## MnFeO2 in I-42d
r2SCAN+U results
crystal density: 4.64 g/cm³
formation energy with respect to competing phases: 58 meV/atom

## NiAs-type baria
r2SCAN results
crystal density: 6.20 g/cm³
formation energy with respect to competing phases: 15 meV/atom
crystal binding energy relative to isolated atoms: 5.18 eV/atom
measured: BaO (Fm-3m): cohesive energy = 5.12 eV per atom (atomization enthalpy at 298 K, from measured heats, thermochemical cycle); BaO (cubic, Fm-3m): density = 5.992 g/cm³ (single crystal, 298 K)